When the recoil ejection of AlF from the surface of rearranged form of amorphous Al2O3 with OH, then modified (OH replaced by F: 5.4 per nm²) (kick along the outward normal to the group AlF as a whole with ligands that it shared with its neighbours, which has 3 Al-O and 1 F-Al bonds to the surface and whose Al lies 2.24 Å below the highest atom, 1.11 nm² cell at 0 K) is calculated with r2SCAN molecular dynamics (remark: not checked against measurements; a learned potential made the glass), the estimated outward kinetic energy E_k retained by AlFO after ejection by a recoil of 21.57 eV is 0.28 eV.